Formula & Space group & Method & Remark & E$_{f}$ [eV/atom] \\
\hline
Li$_{6}$AgAuO$_{2}$ & No. 187 & r²SCAN & - & -1.1 \\
HfRhAu$_{2}$ & No. 123 & GGA-PBEsol & - & -0.5 \\
Ti$_{5}$TaAl$_{2}$C$_{4}$ & No. 156 & HSE06 & - & -0.9 \\
CuInSn$_{2}$O$_{6}$ & No. 146 & vdW-DF-cx & doubtful: it includes the strain energy of another functional's geometry & -1.4 \\
ordered Mg$_{1.75}$Zn$_{0.25}$Sn & No. 215 & SCAN & - & -0.2 \\
ordered BaS$_{0.25}$Se$_{0.75}$ & No. 47 & GGA-PBEsol & - & -2.1 \\
LuY$_{2}$N$_{3}$ & No. 44 & HSE06 & - & -1.6 \\
In2Al3As3Bi2 & Imm2 & AM05 & - & -0.1 \\